PBEsol predicts that a neutral missing Hg atom in Cs2 Hg2 Sn1 Te4 (P-1, triclinic) (36-atom simulation cell, with respect to the elemental phases) (remark: doubtful: a reported test of magnetic order or of stability may not show what is said of it) has an E_f of 0.7 eV.

r²SCAN gives a neutral missing Mo atom (site 1 of 2) in Cr3 Mo2 N4 Ta3 (P4mm, tetragonal) (48-atom simulation cell, with respect to the elemental phases) (remark: doubtful) an E_f of 3.6 eV.

HSE06 gives a neutral missing Ga atom in Ga2 Ge2 La1 (P-3m1, trigonal) (30-atom simulation cell, with respect to the elemental phases) (remark: doubtful: it includes the strain energy of another functional's geometry) an E_f of 0.7 eV.

r²SCAN predicts that a neutral missing Si atom (site 3 of 7) in Ge1 Si13 (P1, triclinic) (42-atom simulation cell, Ge-rich chemical potentials) has an E_f of 3.9 eV.

MACE-MPA-0 (machine-learned potential) predicts that a neutral missing Cu atom in Cu2 Mn1 S4 Zr1 (Fmm2, orthorhombic) (32-atom simulation cell, with respect to the elemental phases) has an E_f of 0.6 eV.

rev-vdW-DF2 predicts that a neutral Ge vacancy in BaZn2AlGe (I4mm) (25-atom cell, from the pure elements) (remark: doubtful: it includes the strain energy of another functional's geometry) has an E_f of 2.0 eV.

PBEsol gives a neutral missing Zn atom in N2 O6 Zn1 (Pa-3, cubic) (36-atom simulation cell, with respect to the elemental phases) an E_f of 5.4 eV.

PET-OMat-S (machine-learned potential) gives a neutral Cu antisite on the Pt site (site 1 of 4) in Cu1 Pt9 Zn2 (P4/mmm, tetragonal) (48-atom simulation cell, with respect to the elemental phases) an E_f of 0.0 eV.

PET-OMat-S (machine-learned potential) gives a neutral Mg-on-Cr antisite (11-fold site) in MgCr6P4 (P-6m2) (33-atom cell, from the pure elements) an E_f of 1.4 eV.

MACE-MPA-0 (machine-learned potential) predicts that a neutral O vacancy (next to 3 Si) in ZrSi3O8 (Cmmm) (24-atom cell, from the pure elements) has an E_f of 5.7 eV.

r2SCAN+SOC gives a neutral La interstitial in La9 Mg1 Sn2 (P4/mmm, tetragonal) (24-atom simulation cell, with respect to the elemental phases) (remark: doubtful: it includes the strain energy of another functional's geometry) an E_f of 1.7 eV.

HSE06 gives a neutral Mg antisite on the Zr site (next to 4 Mg, 2 Sc and 6 Zr) in Mg1 Sc1 Zr2 (Pmm2, orthorhombic) (32-atom simulation cell, with respect to the elemental phases) (remark: doubtful: it includes the strain energy of another functional's geometry) an E_f of 0.3 eV.

BEEF-vdW gives a neutral missing Li atom (site 1 of 4) in Cl5 Cu1 Li4 (R3m, rhombohedral) (40-atom simulation cell, with respect to the elemental phases) an E_f of 3.5 eV.

rVV10 predicts that a neutral missing Ti atom (site 1 of 2) in ordered Hf0.2Ti0.8Te2 (P-3m1, trigonal) (45-atom simulation cell, with respect to the elemental phases) has an E_f of 3.4 eV.

PET-OMAD-S (machine-learned potential) predicts that a neutral missing Mg atom (9-fold site) in As1 Cu1 Mg1 (Pnma, orthorhombic) (48-atom simulation cell, with respect to the elemental phases) has an E_f of 1.3 eV.

LDA predicts that a neutral missing Zn atom (site 1 of 2) in Cd3 Hg3 Se8 Zn2 (Cmm2, orthorhombic) (32-atom simulation cell, with respect to the elemental phases) (remark: doubtful: it includes the strain energy of another functional's geometry) has an E_f of 3.1 eV.